DFT results

otherwise H-covered Si(001)-2×1, band of the wag of SiH2 bonded to C and Cl (one mode per cell) at the reacting site after the step SiH2Cl2(g) → SiH2Cl* + Cl* (at the two atoms of one dimer (bare Si and bare C)), 2.4 nm² cell; r2SCAN+rVV10 (remark: not checked against measurements; this method's intensities are noisy on Si and Ge, and weak ones by twofold or more; the product may have lower forms); IR intensity per cell from the dynamic dipole normal to the surface 78 km/mol